First-principles data

When LiRhSe$_{2}$ (lithium rhodium selenide) [P-3m1] (at 16 GPa) is calculated with hybrid DFT (HSE06), the relative volume variation is -16.45 %.
We ran DFT (r2SCAN) on In4Al2NAs5 [P3m1] (at 1.5 GPa) and found that its relative volume variation is -2.068 %.
When C2GeSi [R3m] (at 4 GPa) is calculated with r²SCAN+rVV10, the relative volume variation is -3.945 %.
When Ca$_{4}$SnTe$_{5}$ (calcium tin telluride) [I4/mmm] (at 6 GPa) is calculated with DFT (r2SCAN), the relative volume variation is -10.91 %.